We ran DFT (PBE) on Si$_{4}$C$_{3}$Ge (Cm, no. 8) and found that its shortest Ge–X distance (X in the first shell) is 2.247 Å and its largest Ge–ligand distance in the first coordination shell is 2.264 Å.
When CdCo2O3 (P3m1) is calculated with DFT (PBE) (remark: not the ground state), the density ρ is 5.856 g/cc, the mean nearest-neighbor separation is 1.991 Å, the lattice parameter along the a axis is 3.316 Å, the unit-cell parameter c is 8.286 Å and the mean bond length between the Co site and its 4 nearest neighbours is 1.975 Å.
We ran DFT (PBE) on TlIn$_{3}$SbBi$_{3}$ (Amm2, no. 38) (ε$_{biax}$ = +3% in the (001) plane) and found that its lattice parameter along the a axis is 5.118 Å, its cell parameter along the b axis is 10.31 Å, its unit-cell parameter c is 9.529 Å, its density ρ is 8.573 g/cc, its mean nearest-neighbor separation is 3.182 Å and its shortest Sb–X distance (X in the first shell) is 3.233 Å.
When HfTi$_{3}$CN (Amm2, no. 38) (-3% axial strain in the [100] direction) is calculated with r²SCAN+rVV10, the calculated electronic band gap is 0.0 eV.
When ZrN (P6$_{3}$/mmc, no. 194) (-1% axial strain in the [0001] direction) is calculated with DFT (PBEsol), the lattice parameter along the a axis is 3.176 Å, the unit-cell parameter c is 5.592 Å, the density ρ is 7.153 g/cc, the mean nearest-neighbor separation is 2.306 Å, the shortest N–X distance (X in the first shell) is 2.306 Å and the largest N–ligand distance in the first coordination shell is 2.306 Å. Experimentally, unstrained ZrN (Fm-3m) has a density of 7.32 g/cm³ (theoretical density).
We ran PBE+D3(BJ) on ordered Hf$_{0.5}$Zr$_{0.25}$Ti$_{0.25}$S$_{2}$ (P2/m, no. 10) (ε$_{biax}$ = -2% in the (001) plane) (remark: doubtful: the gap is so narrow that the bands may be inverted) and found that its m$_{e}$* is 0.48 mₑ.
When ordered TiSSe$_{0.25}$Te$_{0.75}$ (Pm, no. 6) (same cell size and shape as Mo$_{4}$S$_{4}$SeTe$_{3}$) is calculated with optB88-vdW, the D(E) averaged from about 0.4 eV below to about 0.4 eV above E$_{F}$ is 0.557 states/eV per atom.
When TiReS3Se (P3m1) is calculated with PBE+D3(BJ), the density ρ is 6.197 g/cc, the mean nearest-neighbor separation is 2.425 Å, the lattice parameter along the a axis is 3.289 Å, the unit-cell parameter c is 23.41 Å and the mean bond length between the Ti site and its 6 nearest neighbours is 2.447 Å.